Calculated properties

Q: What does HSE06 ΔSCF on r2SCAN+rVV10 geometries give for a surface Al atom (bonded to 5 O, and to O of the adsorbate; 2.0 Å below the adsorbate-free surface's top heavy atom) beside intact adsorbed butanal on a-Al2O3 (7.2 OH/nm²) (0.90 nm⁻² coverage) (remark: one small patch, and a learned potential made the glass; the surface is metastable, as it has a lower form; its calibration, in a metal, may not carry over)?
A: The core-level Al 2p3/2 binding energy (from the vacuum level of the adsorbate-free surface, calibrated to one measured line) is 79.81 eV.

Task: estimate the RPBE ΔSCF on r2SCAN+rVV10 geometries result for a surface Al atom (bonded to 6 Ru and 3 Al, and to F of the adsorbate; 0.1 Å above the adsorbate-free surface's top heavy atom) beside adsorbed atomic F on clean RuAl(110) surface (1.00 nm⁻² coverage) (remark: its lab check passed, but had no case like this; its calibration, in a metal, may not carry over).
Answer: core-level Al 2p3/2 binding energy (from the Fermi level, calibrated to one measured line) 72.38 eV